compound; space group; method; bulk modulus B [GPa]
O4TaW; Cm; rVV10; 105